Computed values

Formula, Space group, System, Functional, Result
L12 CrPt3, -, +0.75% biaxial strain in the (001) plane, BEEF-vdW, lowest zone-centre optic mode frequency (negative when imaginary) 108.7 cm⁻¹
magnesium zinc selenide (Mg4ZnSe5), #160, -, mBEEF, E_f -1.27 eV/atom
sodium lithium mercury fluoride (NaLiHgF6), #149, -, LDA, mean atomic volume 12.2 Å³/atom
RbKCaSnO4, #10, "+3% biaxial strain in the (001) plane, other dimensions held", HSE06, theoretical lowest direct band-gap energy E_dir 3.470 eV
Pt2Mo-type VNi2, Immm, -, WC, density of states within about 0.2 eV of the Fermi energy 0.855 states/eV per atom; Fermi-surface average of v_F 3.505 10⁵ m/s
iron cobalt palladium nitride (FeCo2PdN), #123, +3.38% shear strain between [110] and [001], optB86b-vdW, magnetic moment 1.19 μB per atom
W5Mo, P-3m1, -, LDA, density of states within about 0.2 eV of the Fermi energy 0.504 states/eV per atom
CeAg2Cd intermetallic, #225, on the lattice of CeAg2In, PBEsol+SOC, density of states within about 0.2 eV of the Fermi energy 2.354 states/eV per atom; max. atomic spin moment m_s 0.539 μ_B; max. abs. orbital moment on a single atom 0.621 μ_B
gallium indium phosphide (Ga2In5P7), #44, -, r2SCAN+D4, theoretical bandgap energy 1.19 eV
Al2B3N5, Imm2, +2% biaxial strain in the (001) plane, GLLB-SC, theoretical bandgap energy 5.34 eV
TiSi3O8, #47, -, DD-r2SCANH, theoretical bandgap energy 3.69 eV
Y2SiSe, #166, -, PET-OMAD-S (machine-learned potential), mean atomic volume 23.8 Å³/atom